Computed values

According to PET-OMat-S (machine-learned potential), the (1 1 0) face of TiNiSi [F-43m, cubic] (9.9 Å film) has a surface energy of 2.28 J/m2.
According to DFT-PBEsol, the (11-20) face of In2AlPSb2 [P3m1, trigonal] (6.5 Å film) has a surface energy of 0.43 J/m2.
At the DFT-PBE level, the (0 0 1) face of RuNi3 [Pmmn, orthorhombic] (8.6 Å film) (remark: doubtful: it includes the strain energy of another functional's geometry) shows a surface energy of 2.42 J/m2.
According to DFT-PBEsol, the (1 1 0) face of CaHF (calcium hydride fluoride) [F-43m, cubic] (9.7 Å film) (remark: doubtful: it includes the strain energy of another functional's geometry) has a surface energy of 0.61 J/m2.